Calculated properties

HISS predicts that a (001)-oriented surface of FeTi2O5 (iron titanium oxide) (space group Cmcm) (5.0 Å thin film) has a valence band maximum below the vacuum level of 6.00 eV. DFT (PBEsol) gives a (010)-oriented La4N2O3 surface (space group C2/m) (3.7 Å thin film) a valence band maximum below the vacuum level of 2.80 eV. HSE06 hybrid DFT gives the (110) surface of RbKNaSb (space group F-43m) (14.4 Å film) a valence band maximum below the vacuum level of 2.40 eV. HSE06 hybrid DFT gives a (11-20)-oriented AlGa4PSb4 surface (space group R3m) (4.2 Å thin film) a valence band maximum below the vacuum level of 5.43 eV. TM gives a (001)-oriented surface of MgZrN2 (magnesium zirconium nitride) (space group Pnma) (11.1 Å thin film) a valence band maximum below the vacuum level of 3.62 eV. r2SCAN+D3(BJ) predicts that a free-standing 2D crystal of GaTeSiAs (space group P3m1) (4L) (remark: doubtful) has a valence band maximum below the vacuum level of 5.36 eV. HISS gives a (110)-oriented surface of SrV3O8 (strontium vanadium oxide) (space group C2/m) (4.7 Å thin film) a valence band maximum below the vacuum level of 8.95 eV. r2SCAN+SOC gives a (001)-oriented surface of Ca2BiF (calcium bismuth fluoride) (space group P21/c) (3.4 Å thin film) a valence band maximum below the vacuum level of 3.58 eV. optB88-vdW predicts that a (110)-oriented MgBa2SO6 surface (space group Fm-3m) (11.0 Å thin film) has a valence band maximum below the vacuum level of 4.77 eV. HSE06+D3(BJ) predicts that a free-standing 2D crystal of Sn3VS3Se5 (space group Pm) (1L nanosheet) (remark: doubtful) has a valence band maximum below the vacuum level of 6.18 eV. rVV10 predicts that a free-standing 2D crystal of CaPb2Br6 (calcium lead bromide) (space group C2/m) (1L nanosheet) has a valence band maximum below the vacuum level of 7.09 eV. DFT (PBEsol) gives the (010) surface of Ag2CdGeSe3Te (space group Cm) (8.4 Å film) a valence band maximum below the vacuum level of 5.63 eV. r2SCAN+D3(BJ) predicts that a (100)-oriented surface of Mg3SnSe4 (magnesium tin selenide) (space group I-42m) (12.3 Å thin film) has a valence band maximum below the vacuum level of 5.69 eV. DFT-LDA predicts that a (11-20) film of MgCd2HgTe4 (about 9 Å thick, with S for the outermost Te) has a valence band maximum below the vacuum level of 5.77 eV. r2SCAN+D3(BJ) gives a (010)-oriented surface of AgCdGaTe3 (silver cadmium gallium telluride) (space group Cm) (8.9 Å thin film) a valence band maximum below the vacuum level of 5.33 eV. DFT-LDA predicts that a free-standing 2D crystal of MgGe2I6 (space group C2/m) (2L) has a valence band maximum below the vacuum level of 6.00 eV.